Task: estimate the r2SCAN result for the fcc Cu(111) / bcc Mo(110) junction (the lowest in energy of 3 small samples, listed from the bottom up, matched at 10:8 surface cells, strained by up to 0.9%, each crystal's close-packed rows turned from the last one's by 6°, with about 25% of the atoms exchanged at random between the two interfacial planes) (remark: the mixing is imposed, and needn't be stable).
Answer: shortest distance from Cu atoms in the lower slab to Mo atoms in the upper slab 2.46 angstrom

Task: estimate the r2SCAN result for Cu at the grain boundary of a Σ3 (110) twist bicrystal of bcc Mo (substituting for Mo, 4.75 solute atoms per nm²).
Answer: minimum Cu–Mo separation 2.61 angstrom, nearest-neighbour Cu–Cu spacing (minimum) 2.73 angstrom, QTAIM (Bader) atomic charge of the Cu solute -0.33 e and change in grain boundary normal expansion with respect to the clean boundary -0.12 angstrom